When the (112) surface of ZrPdSi (space group Pnma) is calculated with PBEsol, the surface formation energy is 2.18 J/m^2.